At the DFT (r2SCAN) level, an O atom (bonded to 1 In and 2 Ga at 1.85 to 2.08 Å) (the lower in coupling of 2 such) in In-Ga-Zn oxide (amorphous, 1:4:1 metal atomic ratio) (defect-free quenched configuration #2) (remark: such values missed their lab check; a learned potential made the glass) shows a nuclear quadrupole coupling constant C_Q of ¹⁷O of 5.86 MHz and an asymmetry ηQ of the quadrupole coupling tensor of 0.46.
At the CCSD(T)//ωB97X-D3(BJ) level, the reaction Ru(CO)2(PH3)(g) + e⁻ → Ru(CO)2(g) + PH3⁺(g) + 2e⁻ (remark: not checked against measurements) shows a minimum energy thermochemically required for the reaction at 0 K of 11.24 eV.
According to DFT (r2SCAN), an O atom (bonded to 1 In, 1 Ga and 2 Zn at 1.87 to 2.09 Å) in In-Ga-Zn oxide (amorphous, 2:1:1 metal atomic ratio) (defect-free quenched configuration #4) (remark: such values missed their lab check; a learned potential made the glass) has a nuclear quadrupole coupling constant C_Q of ¹⁷O of 3.69 MHz and an asymmetry ηQ of the quadrupole coupling tensor of 0.26.
According to DFT (r2SCAN), a Zn atom (bonded to 4 O; 3.83 Å from the defect) at an O vacancy (charge 0; the missing O was bonded to 2 Ga and 2 Zn; nearest metals Ga at 1.4 Å, Ga at 1.6 Å, Zn at 2.3 Å, Zn at 2.8 Å and Zn at 2.9 Å) in amorphous Ga-Zn-O with Ga:Zn = 1:1 (remark: not checked against measurements; a learned potential made the glass; with the core hole its sign may differ) has a Zn 1s binding energy shift in the initial-state approximation, relative to the Zn mean in the pristine film of 0.12 eV and an initial-state zinc 1s core-electron binding energy minus that of the same atom without the defect of 0.07 eV.
According to r2SCAN+rVV10, the etch step (*Si)2(*SiH)SiH + HCl(g) → (*Si)(*SiH)SiHCl + *SiH (HCl breaking the Si-Si back bond; biaxially strained by +2%) on Si(100)-2×1 with the dangling bond of every dimer atom saturated by one H (1.23 nm² slab model) has a dipole change Δμ per cell along the outward surface normal (TS minus starting surface) of -0.22 e Å, a Hirshfeld charge of the reacting Cl in the TS of -0.22 e, a Hirshfeld charge of the reacting H in the TS of -0.04 e and a change in the slab's outward dipole per simulation cell from the unreacted surface to the products before desorption of -0.15 e Å.
According to optB88-vdW//rev-vdW-DF2, W3O8 (Pbam) (remark: not checked against measurements) has a harmonic-phonon reaction free energy for formation from solid W and O2 gas (200 °C, 1 bar) of -2.013 eV atom⁻¹, a harmonic-phonon reaction free energy for formation from solid W and O2 gas (300 °C, 1 bar) of -1.947 eV atom⁻¹ and a harmonic-phonon reaction free energy for formation from solid W and O2 gas (400 °C, 1 bar) of -1.881 eV atom⁻¹.
According to r2SCAN+rVV10, a (001) superlattice of anatase TiO2 and ZrO2 (2 and 2 cation planes in turn, stress-free, space group P21/m) (remark: not checked against measurements) has an effective CN of Ti atoms of 5.6, a max. Ti displacement from ideal site of 0.16 angstrom and a max. O displacement from ideal site of 0.41 angstrom.
According to DFT (PBEsol), the band of the up-and-down vibration of H bonded to three Ru (one mode per cell) at the reacting site after the step H2O → OH* + H* (H2O dissociates at a bond to H) on bare Ru(0001) (1.0 nm² cell) (remark: such values missed their lab check in r2SCAN+rVV10; the product may have lower forms) has a harmonic vibrational wavenumber ν̃ of 1144 cm⁻¹.
According to r2SCAN+rVV10, wurtzite-type GaN with calcium substituted on 8.33% and hafnium on 8.33% of the cation sites ((0001) growth plane, 0% biaxial strain, one quasi-random Ga40Ca4Hf4N48 simulation cell, free of domain walls) (remark: not checked against measurements) has an elastic stiffness C11 of 299 GPa, an elastic stiffness C12 of 134 GPa, an elastic stiffness C13 of 110 GPa, an elastic stiffness C33 of 299 GPa and an elastic stiffness C44 of 80 GPa.
At the rev-vdW-DF2 level, an adsorbed W monomer on the p(2×2) buckled-dimer phase of clean Ge(100) (reactive adsorption included) (remark: the same calculation in r2SCAN+rVV10 missed its lab check; it reacts with the surface, and a lower structure may well be missing) shows an energy released on adsorbing a free atom from vacuum (positive if exothermic) of 6.10 eV.
According to optB88-vdW//rev-vdW-DF2, NH adsorbed on Si-terminated ZrSi2(021) (axes c < a < b) (remark: the same calculation in rev-vdW-DF2 missed its lab check) has a formation energy referenced to gas-phase NH3 and H2 of -1.09 eV.
At the scalar-relativistic CCSD(T) level, an isolated pair of neutral S and V atoms (lowest electronic state found, relative to the separate atoms) (remark: not checked against measurements; less sure, as one determinant describes the pair poorly) shows an E_int at R = 1.1 Å of 42.01 eV and an E_int at R = 1.2 Å of 26.53 eV.
At the r2SCAN-D4/SMD//B3LYP-D4 level, the aqueous cleavage of the As-O bond of As(OH)2-OAs(OH)2 (a cluster model of the native oxide of a III-V compound of As) by acid hydrolysis with H3O⁺ (3 added explicit waters, c(etchant) = 1 mol/L, along the associative path) (remark: this method missed its lab check; probably too high, as the hydronium must stay beside the bond) shows a complexation free energy at 25 °C (reactant complex minus separated reactants) of 1.8 kJ/mol, a ΔGIM relative to the sum of the isolated reactants (adduct intermediate, T = 25 °C) of 54.1 kJ/mol and a ΔG(separated reactants → product complex) at 25 °C of 12.8 kJ/mol.
According to RPBE-D3//r2SCAN+rVV10, H2O2 on β-Si3N4(0001) with surface coverages of 6.0 OH/nm² and 6.0 NH/nm² (adsorbed without dissociation, 0.67/nm²) (remark: not checked against measurements; the surface is metastable, as it has a lower form) has an adsorption energy, defined as E(adsorbate/surface) − E(surface) − E(free adsorbate) of -0.54 eV.
At the HISS level, hydrogen interstitial defect in amorphous In-Ga-Zn oxide of metal composition In:Ga:Zn = 4:1:1 (EF − E_CBM = 0, Δμ = 0 with respect to ½H2) (remark: a learned potential made the glass; not checked against measurements; some of its traps are shallow in r2SCAN, and may ionise in a larger cell) shows a formation energy standard deviation among defect sites, charge -1 of 0.41 eV.
At the r2SCAN+rVV10 level, the reaction O-H* + RuCpEt(CO)2 → O-Ru(C5H5)(CO)2* + C2H6 (RuCpEt(CO)2 = dicarbonyl(cyclopentadienyl)(ethyl)ruthenium) on amorphous SiO2 with a methylated surface, used as a model of SiOCH, having 2.8 Si-CH3 and 1.4 OH per square nanometer (slab cell with a surface area of 1.45 nm²) (remark: this method missed its lab check on barriers; a lower path may exist; one patch of a glass that a learned potential made; the slab may have a lower form) shows an ETS − EIS, with the adsorbed state as initial state (IS) of 1.60 eV and an ETS relative to the separated reactants of 0.84 eV.
According to CCSD(T)//ωB97X-D3(BJ), dissociative ionization of gaseous RuBr2(CO) to RuBr2⁺ + CO + 2e⁻ by electron impact (remark: not checked against measurements; a ground state's spin is unsure) has a minimum energy thermochemically required for the reaction at 0 K of 10.65 eV.
According to transition-state theory on HSE06-D3(BJ)//r2SCAN+rVV10, the reaction [C6H6N]* + Ru(tmm)(CO)3 → [C6H6N]Ru(tmm)(CO)2* + CO (Ru(tmm)(CO)3 = tricarbonyl(trimethylenemethane)ruthenium) at a full inhibitor layer of aniline (bound by aniline + OH* → C6H6N* + H2O; 4.5 per nm²), less one molecule per cell, on amorphous Al2O3 with 7.2×10¹⁴ OH/cm² (1.11 nm² supercell, gas pressure 10 Pa) (remark: not checked against measurements; an unconfirmed saddle; one patch of a glass that a learned potential made; the slab has a lower form; with estimated vibrations) has a log₁₀ of the net reaction rate per surface site (s⁻¹) at 150 °C, side reactions ignored of -16.8, a log₁₀ of the net reaction rate per surface site (s⁻¹) at 250 °C, side reactions ignored of -13.9 and a log₁₀ of the net reaction rate per surface site (s⁻¹) at 350 °C, side reactions ignored of -11.9.
At the hybrid DFT (HSE06) level, a dangling bond on a Si atom back-bonded to two Si atoms and one Ge atom near the interface of nitrided SiO2 with Si0.75Ge0.25(110) pseudomorphically strained to Si (0.6 Å into the Si0.75Ge0.25 from interface 1, total charge 0, reaction: Si• + H2 → Si-H + H) (remark: one path at one site in one model; the released atom ends up bonded, not free; an end point may not be fully relaxed; this method missed its lab check) shows an IS energy referenced to the separated reactants, neutral dangling bond and gas-phase H2 of 0.29 eV and a ΔE_rxn (separated reactants → separated products) of 1.10 eV.
According to r2SCAN+rVV10, the removal of one surface atom as Al(g) on N/Al(110) with 13.3 N atoms nm⁻² adsorbed on the originally clean surface (A = 0.90 nm² per surface cell) (remark: not checked against measurements; a rebuilt layer, which a real surface needn't reach; an upper bound) has a ΔE_rem (minimum over sites found, any ligands supplied by the surface) of 3.77 eV.
At the PBEsol ΔSCF on r2SCAN+rVV10 geometries level, a Ru atom (bonded to 7 C, and to W of the surface) of intact adsorbed tricarbonyl(2,3-dimethylbutadiene)ruthenium on bare W(110) (coverage 0.88 per nm²) (remark: not checked against measurements; at best metastable, as a reacted form is lower; less sure for a transition metal in a compound) shows a core-level Ru 3d5/2 binding-energy shift (relative to Ru bonded to 7 C in gaseous Ru(dmbd)(CO)3, after adding the adsorbate-free surface's work function) of -1.65 eV.
At the ωB97M-V/C-PCM//B3LYP-D4 level, the aqueous-phase reaction SiH(GeH3)2-SiH3 + HF2⁻ (Si–Si cleavage, SiGe cluster model) (3 added explicit waters, c(etchant) = 1 mol/L, along the associative path) (remark: this method missed its lab check) shows a complexation free energy at 25 °C (reactant complex minus separated reactants) of 39.3 kJ/mol, a ΔG_TS1 vs. isolated reactants (Si–F bond making plus 2 H transfers, T = 25 °C) of 72.4 kJ/mol, a Gibbs energy change from the separated reactants to the first intermediate (adduct) at 25 °C of 62.9 kJ/mol, a G_rel of intermediate 2 after bond scission and attachment of a new group to the center (25 °C, reference: separated reactants) of 112.0 kJ/mol, a Gibbs free energy change at 25 °C from the separated reactants to the third transition state (2 H transfers) of 111.8 kJ/mol and a ΔG(separated reactants → product complex) at 25 °C of -48.8 kJ/mol.
According to r2SCAN-D4//ωB97X-D3(BJ), the gas-phase dissociation GaF3(py) → GaF3 + pyridine (py: pyridine) (remark: not checked against measurements) has a BDE at 0 K of 1.78 eV.
According to DFT (r2SCAN), Mg at the Ga position complexed with B at the Ga position in GaN (charge -1, C1 symmetry, local vibrational mode: the 8th highest of 8, in a phonon gap) has a mode kinetic energy fraction on the defect B of 0.22, a fraction of the mode's kinetic energy on one N atom 1.67 Å from the defect B atom of 0.16, a fraction of the mode's kinetic energy on one N atom 1.69 Å from the defect B atom of 0.13, a fraction of the mode's kinetic energy on one N atom 1.59 Å from the defect B atom of 0.12, a fraction of the mode's kinetic energy on one N atom 1.71 Å from the defect B atom of 0.12 and a kinetic energy distribution (KED) fraction for one magnesium atom in the vicinity of the defect of 0.09.
At the HSE06 on r2SCAN geometries level, an O atom (bonded to 3 Ga at 1.84 to 1.94 Å) (the highest in coupling of 3 such) in amorphous Ga-Zn-O with Ga:Zn = 5:1 (defect-free quenched configuration #1) (remark: such values missed their lab check; a learned potential made the glass) shows a nuclear quadrupole coupling constant C_Q of ¹⁷O of 6.89 MHz.
According to optB88-vdW on rev-vdW-DF2 geometries, an ordered monolayer of the phosphonic acid C18H39O3P (R-PO(OH)2 → RPO3H* + ½ H2, R = octadecyl) on (110) face of bare tantalum (surface density 5.21 molecules per nm², 2 in each cell) (remark: this kind of calculation missed its lab check; such changes were mostly too negative; noisy by about 0.05 eV) has a work-function modification Δϕ due to the coating of -2.83 eV.
According to a collision-limit estimate on r2SCAN-D4//PBE0-D3(BJ), the gas-phase reaction VO(NEt2)3 → VO(NEt2)2 + NEt2 (remark: not checked against measurements) has a common logarithm of an upper bound on the high-pressure-limit rate constant in s⁻¹ at 200 °C of -10.4, a common logarithm of an upper bound on the high-pressure-limit rate constant in s⁻¹ at 300 °C of -4.9 and a common logarithm of an upper bound on the high-pressure-limit rate constant in s⁻¹ at 400 °C of -1.0.
At the r2SCAN+rVV10 level, the reaction SiH2Cl* → SiHCl* + H* (decomposition of an adsorbed fragment; the group's H moves to a surface Si atom that is two bonds from its site, and its Si atom bonds to a surface Ge atom that is two bonds from its site) at the two atoms of one dimer (Si-SiH2Cl and Si-Cl) on otherwise clean Si0.5Ge0.5(001)-2×1, strained to the lattice of Si (−2.0%) (2.36 nm² cell) (remark: a state with two lone dangling bonds may have a lower, spin-polarized form; one random arrangement of the alloy) shows a product-state bond length of the newly formed H–Si bond of 1.49 angstrom and a product-state bond length of the newly formed Si–Ge bond of 2.45 angstrom.
According to DFT (r2SCAN), an O vacancy near the interface of SiO2 on the polar faces of GaN (3.6 Å into the amorphous SiO2 from interface 1, the Ga face, (0001), of GaN against SiO2, at a site bonded to 2 Si, Fermi level at the VBM of GaN, against O2 molecules) (remark: one site in one model; not checked against measurements) has a ΔEf, charge state 0 of 6.18 eV.
At the r2SCAN+rVV10 level, the reaction SiMe3(NMe2) → SiMe3* + NMe2* (dissociative adsorption) on m-HfO2(-111) (clean) (lateral cell area of 1.31 nm²) shows a product-state bond length of the newly formed Si–O bond of 1.67 angstrom and a product-state bond length of the newly formed N–Hf bond of 2.16 angstrom.
At the r2SCAN on r2SCAN+rVV10 geometries level, the reaction Hf-O + H2O → Hf-OH + H-O of one molecule with one Hf-O bond in HfSiO4 in non-crystalline form (one scissile bond of 2.1 Å selected for a low-lying transition state, with 5 O around the target Hf and 3 Hf around the leaving O, whose other bonds are at 97° and 108° to it) (remark: barely checked against measurements; a learned potential made the glass; probably about 0.2 eV too low, to judge by coupled cluster on molecules; the search is unsure in glasses with a metal; the attacked bond doesn't fully break) shows a relative TS energy ΔETS (w.r.t. the gas-phase reactant and guest-free glass) of -0.57 eV and an energy barrier relative to the most stable pre-reaction complex at the bond of 0.47 eV.
At the ωB97X-D3(BJ) level, gaseous ReMe3⁺ (quartet, cation of: trimethylrhenium) shows a zero-point vibrational energy of 2.873 eV.